Calculated properties

Y2AuAg3 (#99) by PBEsol+SOC → electronic DOS in a window of about ±0.2 eV centered on the Fermi energy 0.396 states/eV per atom
Ba2AgAsO6 (#87) by DFT-PBEsol → cell volume per atom 13.5 Å³ per atom